DFT results

B3LYP-D4/C-PCM gives TS3 (Si(OSiH3)F2-OSiH3 + HF, Si–O cleavage path, SiO2 cluster model, aq.) (3 further explicit waters, etchant at 1 mol/L, associative path; at this point: Si-O breaks) an interatomic distance r(Si-O) for the bond to the departing group of 2.258 angstrom and an imaginary-mode frequency νi (magnitude) of 152 cm⁻¹. B3LYP-D4/C-PCM gives the first transition state in the aqueous cleavage of the Si-O bond of SiF3-OSO2OH (a cluster model of SiO2 in sulfuric acid) by acid hydrolysis with H3O⁺ (3 further explicit waters, etchant at 1 mol/L, associative path; at this point: Si-O forms) an interatomic distance r(Si-O) for the bond to the departing group of 1.639 angstrom, an imaginary-mode frequency νi (magnitude) of 139 cm⁻¹, a Si-O distance (forming bond) of 2.244 angstrom and a bond angle between the attacking and departing groups of 79 degrees.